Computed values

crystal  space group  case  functional  result
Ga3Sc5  #12  In atom occupying a Ga lattice site (In_Ga) (site 2 of 2), on 1 of 12 sublattice sites  MS0  density of states within about 0.4 eV of the Fermi level 0.816 states/eV per atom
AuPtFe2(110) surface  #123  film thickness 7.6 Å  GGA-PBEsol  net moment 1.6 μB per atom